Calculated properties

Task: estimate the PBEsol+D3(BJ) result for cadmium lead telluride (CdPbTe2) [P3m1].
Answer: theoretical minimum vertical band gap 1.446 eV

Q: What does PET-OMAD-S+D3(BJ) (machine-learned potential) give for ZrSSe [P3m1] (+1.2% uniaxial deformation along [11-20])?
A: The mean atomic volume is 22 A^3/atom.